First-principles data

Formula	Space group	Theory	Result
cubic TiAuNiAl	F-43m, cubic	PBEsol	elastic constant C44 63.12 GPa; Drude plasma energy (mean over directions) 4.357 eV; resistivity times mean free path, ρλ (mean over directions) 11.13 10⁻¹⁶ Ω m²; Poisson's ratio (Hill average) 0.427
LuCoIn5	P4/mmm	MACE-MPA-0 (machine-learned potential)	bulk modulus 70 GPa